[r2SCAN] Zr3O4S2 (space group Imm2, orthorhombic): net magnetic moment μ = 0.00 μB/atom
[r2SCAN] TaBiCs2O6 (space group Fm-3m, cubic): E_form = -1.86 eV atom⁻¹
[r2SCAN] Mn2KO4 (space group P2_1/m, monoclinic): average volume per atom = 13.4 Å3/atom
[spin-polarised G0W0@HSE06] SrCrF4 (space group I4/mcm): separation between the conduction band edge and the lowest unoccupied d level in G₀W₀ starting from HSE06 = 1.29 eV
[r2SCAN] InNi2Lu2 (space group P4/mbm, tetragonal): density = 10.42 g/cm3, energy above the lowest-energy combination of other phases = 28 meV/atom, cohesive energy per atom = 4.60 eV atom⁻¹, D(EF) = 0.53 per eV per atom
[PBE] Hf2GeH4 (space group I4/mcm, tetragonal): density = 10.89 g/cm3, energy above the lowest-energy combination of other phases = 142 meV/atom, cohesive energy per atom = 3.92 eV atom⁻¹, D(EF) = 0.30 per eV per atom
[PBE] Os3Zr2Si (space group P6_3/mmc, hexagonal), without spin polarization: E_form = -0.50 eV atom⁻¹
[r2SCANh] Al2MgO4 spinel: computed smallest direct gap = 7.17 eV, density = 3.61 g/cm3, energy above the lowest-energy combination of other phases = -42 meV/atom; vs lab value: density = 3.58 g/cm³ (spinel, transparent ceramic)
[HSE06] YLiS2 (space group Cmmm, orthorhombic): net magnetic moment μ = 0.00 μB/atom
[r2SCAN] Rh3Y7 (space group P6_3mc, hexagonal): density = 5.95 g/cm3, cohesive energy per atom = 5.12 eV atom⁻¹
[PBE] ZrLi2S3 (space group C2/c, monoclinic): net magnetic moment μ = 0.00 μB/atom
[PBE] PbO2 (space group Fm-3m, cubic): density = 10.05 g/cm3, energy above the lowest-energy combination of other phases = 110 meV/atom, cohesive energy per atom = 3.75 eV atom⁻¹, D(EF) = 0.20 per eV per atom; vs lab value: PbO2 (P42/mnm): cohesive energy = 3.34 eV per atom (heats of formation); PbO2 (β, P42/mnm): density = 9.375 g/cm³ (single crystal)